Calculated properties

W substituting for Fe (4-fold site) in Fe3O4 (space group Fd-3m) (1 in 12) was studied in r²SCAN, where its near-Fermi-level density of states (DOS, window half-width ≈ 0.4 eV) equals 0.399 states/eV per atom, its spin polarisation in the vicinity of the Fermi level equals -99.97 %, its M_tot per cell equals 48 Bohr magnetons and its maximum local spin moment equals 3.768 Bohr magnetons.
Co(Al) (next to 8 Al and 4 Ti) in r-Al2Ti (1 in 16) was studied in PBEsol, where its near-Fermi-level density of states (DOS, window half-width ≈ 0.4 eV) equals 0.541 states/eV per atom.
Pb(Ga) in GaZr4Ge7 (space group C2, no. 5) (1 in 4) was studied in LDA, where its near-Fermi-level density of states (DOS, window half-width ≈ 0.4 eV) equals 0.244 states/eV per atom.
Within HSE06, vanadium on the Al site in Al2NiO4 (space group I4_1/amd, no. 141) (1 in 8) is found to have a near-Fermi-level density of states (DOS, window half-width ≈ 0.4 eV) of 0.000 states/eV per atom, a M_tot per cell of 8 Bohr magnetons and a maximum local spin moment of 1.740 Bohr magnetons.
Within PBEsol, V(In)^{0} in InAu2Pd (space group P4/mmm, no. 123) (32-atom cell) is found to have a near-Fermi-level density of states (DOS, window half-width ≈ 0.4 eV) of 0.356 states/eV per atom.
Within PBEsol, Ge(In) in In2Cu9Ti (space group R-3m, no. 166) (1 in 8) is found to have a near-Fermi-level density of states (DOS, window half-width ≈ 0.4 eV) of 0.521 states/eV per atom.
V(Mo)^{0} (site 3 of 3) in RhMo5Nb6 (space group C2/m, no. 12) (24-atom cell) was studied in HSE06, where its near-Fermi-level density of states (DOS, window half-width ≈ 0.4 eV) equals 0.536 states/eV per atom.
Within rev-vdW-DF2, a neutral S-on-Se antisite (site 3 of 3) in Pt3TeS2Se3 (space group Cm) (27-atom cell) is found to have a near-Fermi-level density of states (DOS, window half-width ≈ 0.4 eV) of 0.224 states/eV per atom.
V(Sc)^{0} (site 1 of 3) in Sc5Te8 (space group C2/m, no. 12) (26-atom cell) was studied in r²SCAN, where its near-Fermi-level density of states (DOS, window half-width ≈ 0.4 eV) equals 0.523 states/eV per atom.
Ti4TaMo3C6 (space group P1) was studied in HSE06, where its near-Fermi-level density of states (DOS, window half-width ≈ 0.4 eV) equals 0.310 states/eV per atom and its energy of mixing ΔE_mix (reference states: Ti2Ta2C3 and Ti2Mo2C3, both in space group C2/m) equals 0.604 meV/atom.
Within r²SCAN+SOC, ScTe (space group P6_3/mmc, no. 194) is found to have a near-Fermi-level density of states (DOS, window half-width ≈ 0.4 eV) of 0.658 states/eV per atom.
V(Y)^{0} (9-fold site) in Al2InY5 (space group Fmmm, no. 69) (32-atom cell) was studied in HSE06, where its near-Fermi-level density of states (DOS, window half-width ≈ 0.4 eV) equals 0.646 states/eV per atom.